Computed values

ordered Hf0.5Zr0.5O2 (Pc), Al-Y pair (Al_Zr–Y_Hf), polar orthorhombic phase, Hf and Zr in alternate (001) planes, charge -1, spin 1/2, about C1 symmetry, nucleus: Zr with 7 O at 2.02 to 2.40 Å, 2.4 Å from the atom with the most spin | r²SCAN on HSE06 geometries (remark: this charge is never the stable one; the isotropic part is numerically unsure by about 3 MHz; the isotropic part lacks core polarization; in a test radical the isotropic part was over 25% off the all-electron value) | a_iso(⁹¹Zr): 6.58 MHz
monoclinic ZrO2 (P21/c), C on O's site next to Si on Zr's site, charge -1, spin 1/2, on the O site with 4 Zr at a mean 2.21 Å, about C1 symmetry, nucleus: Zr with 6 O at 2.04 to 2.30 Å and 1 C at 2.38 Å, 2.38 Å from the atom with the most spin | PBEsol on HSE06 geometries (remark: this charge is never the stable one; the isotropic part is numerically unsure by about 3 MHz; the isotropic part lacks core polarization) | a_iso(⁹¹Zr): -51.3 MHz